{"formula": "Mg7ZnO8", "sg": "P2/m", "xc": "PET-OMat-S (machine-learned potential)", "volume [Å³ per atom]": 9.7}
{"formula": "erbium copper nickel silicide (ErCuNiSi₂)", "sg": "#119", "xc": "DFT-PBE", "volume [Å³ per atom]": 15.4}